Calculated properties

HSE06+D3(BJ) predicts that TaNbAgS4 (P3m1, no. 156) (remark: doubtful: it includes the strain energy of another functional's geometry) has a formation energy of -1.12 eV atom⁻¹.

r²SCAN predicts that Bi substituting for Sn in antiperovskite Ca3SnO (Pm-3m) (1 in 8) has a computed HOMO-LUMO gap of 0.000 eV.

r²SCAN gives TiWCo6Al4 (Pmmm, no. 47) a magnetic moment of 0.34 μB/atom.

r²SCAN gives ScBi3S6 (R-3) a static k value of 32.9.

PET-OMat-S (machine-learned potential) gives a Co4PdNi(11-20) slab (P3m1, no. 156) (5.1 Å thick layer) a surface energy γ of 2.15 J m-2.

WC predicts that neutral antisite Al on the P sublattice (site 3 of 3) in Ga6AlP3As4 (Imm2, no. 44) (pure-element reservoirs, 28-atom supercell) (remark: doubtful: it includes the strain energy of another functional's geometry) has a defect formation energy of 2.72 eV.

r²SCAN gives Mg9AgIn2 (P4/mmm) an a-axis lattice constant of 4.391 Å and a lattice constant c of 13.34 Å.

PBEsol gives neutral antisite C on the Bi sublattice in MgLa2CBi (P4/mmm, no. 123) (40-site supercell) (remark: doubtful) a N(E) within ~0.4 eV of E_F of 0.440 states/eV per atom.